DFT results

GeSi2N4 (Pm), V_Si (q = 0) defect (site 1 of 4), 28-atom simulation cell by DFT (PBE) → net μ_spin per cell 4 Bohr magnetons, maximum spin magnetic moment on a single atom 0.625 Bohr magnetons